DFT results

Crystal; Space group; Case; Functional; Remark; Result
Ti₂CN; I4₁/amd; diffusion of interstitial chlorine, host C pushed off its site and replaced by Cl in the relaxed initial state; r²SCAN; "not checked against measurements; the lowest interstitial has a host atom off its site, which may take a high barrier to reach; in the undisturbed crystal it would dissolve less, bind to vacancies much more strongly and perhaps move faster; the small cell strains the interstitial, raising its energy; the small cell strains the saddle, raising its energy; a lower path may have been missed; reaching this path from the most stable site may cost more"; "migration barrier for diffusion in three dimensions (without zero-point energy) 4.28 eV; migration barrier for diffusion in three dimensions (with zero-point energy) 4.27 eV"
clean GaN(10-10) surface after uptake of 8.1 H atoms/nm²; -; removal of one surface atom as NH3(g), in-plane supercell area: 0.99 nm2; r2SCAN+rVV10; "not checked against measurements; an upper bound"; removal energy (at the easiest site found, with any ligands taken from the surface) 4.04 eV
N on O's site near the interface of amorphous HfO2 on amorphous In3GaZn2O8; -; 2.6 Å into the amorphous In3GaZn2O8 from interface 1, at a site bonded to 3 In + 1 Zn, Fermi level at the VBM of amorphous In3GaZn2O8, against N2 molecules and O2 molecules; r²SCAN; "one site in one model; not checked against measurements"; "formation energy (charge 0) 4.91 eV; formation energy (charge -1) 5.47 eV"
Ta at the Rh(111)/TiN(111) coincidence interface with Ti-terminated TiN; -; A = 1.00 nm² per solute, coincidence lattice of 16:13 surface meshes, azimuthal rotation 13.9°, TiN strained by -0.4% and -0.4%; r²SCAN; "this method missed its lab check; an idealized interface, with no sites tried inside the TiN; the conductor would break within itself first"; "Rice-Wang change in the work of separation per solute atom (negative if embrittling) (solute on the TiN fracture surface) 4.14 eV; change in the work of separation per area (solute on the TiN fracture surface) 0.66 J/m²"
a-InGaZnO₄ terminated by OH at an areal density of 6.9 nm⁻²; -; "band of the bend of OH bonded to Hf and In (the lower in wavenumber of 2 such; one mode per cell) at the reacting site after the step O-HfCl3* + H2O → O-HfCl2(OH)* + HCl (earlier: HfCl4 binds at O-H and loses Cl as HCl), slab model with a cell area of 1.2 nm²"; rev-vdW-DF2; "not checked against measurements; one small patch, and a learned potential made the glass; other bonds also changed, which the equation doesn't show; the product may have lower forms; less sure, as it couples to atoms that were held"; infrared intensity (per cell, field normal to the surface) 3.5 km/mol
adsorbate-free Cu(110) surface; -; ordered monolayer of the thiol C4H10S (R-SH → RS* + ½ H2, R = butyl); r2SCAN+rVV10 on rev-vdW-DF2 geometries; "this kind of calculation missed its lab check; without the metal adatoms that real thiolates bind"; packing density with the lowest energy per molecule (out of 3.72, 4.46 and 5.58) 4.46 molecules/nm²
non-crystalline In-Zn oxide of metal composition In:Zn = 1:2; -; "In atom (bonded to 5 O; to 6 O without the defect; 2.56 Å from the defect) at an O vacancy (charge 0; the missing O was bonded to 2 In and 2 Zn; nearest metals Zn at 1.5 Å, Zn at 1.6 Å, In at 2.3 Å, In at 2.6 Å and Zn at 2.9 Å)"; r²SCAN; "not checked against measurements; a learned potential made the glass; with the core hole its sign may differ"; "initial-state In 1s binding-energy shift (relative to its element's mean in the defect-free film) 0.12 eV; initial-state In 1s binding-energy shift (relative to the same atom without the defect) 0.24 eV"
one P atom on free-standing monolayer 1H-WS2 with one S vacancy in the upper face; -; where it lands from above; rev-vdW-DF2 on r2SCAN+rVV10 geometries; -; net spin moment 1 μB
indium phosphide; -; complex of silicon replacing indium and oxygen replacing phosphorus, charge 0, Cs symmetry, local vibrational mode: the 8th highest of 8, in a phonon gap; r²SCAN; -; angle of the motion from a ⟨110⟩ direction (for the defect's Si) 10 degrees
a-Na₂Si₂O₅; -; one He atom; transition-state theory on PBE0-D3(BJ) on r2SCAN+rVV10 geometries; "not checked against measurements; a learned potential made the glass; uncertain by an order of magnitude or more; a real film may be far more permeable; in some cells the top is approximate, as no saddle converged"; "log10 of the permeability in mol/(m s Pa) (dilute gas, 25 °C, median over 5 cells) -22.8; log10 of the permeability in mol/(m s Pa) (dilute gas, 200 °C, median over 5 cells) -19.1; log10 of the permeability in mol/(m s Pa) (dilute gas, 400 °C, median over 5 cells) -17.1"
hydroxylated α-Al2O3(1-102), with 4.1 terminal OH and 4.1 bridging OH per nm², after replacing 8.2 OH per nm² by Cl; -; in-plane supercell area: 1.22 nm2; r2SCAN+rVV10; "a rebuilt layer, which a real surface needn't reach; from a provisional projection; the starting surface has a lower form"; "mean ICOHP of the intact back bonds to O before the modification (surface Al bonded to 1 Cl of the added atoms) -4.55 eV; mean ICOHP of the intact back bonds to O after the modification (surface Al bonded to 1 Cl of the added atoms) -4.83 eV"
bare rutile TiO2(110); -; ordered monolayer of the carboxylic acid C5H10O2 (R-COOH → RCOO* + H*, R = butyl, H* on a surface anion); BEEF-vdW on rev-vdW-DF2 geometries; "this kind of calculation missed its lab check; sensitive to the slab's thickness; at one density or more, not every molecule is bonded to the surface; at one density or more, protons moved, so the layer isn't quite the equation's product"; packing density with the lowest energy per molecule (out of 2.61, 3.49 and 5.23) 2.61 molecules/nm²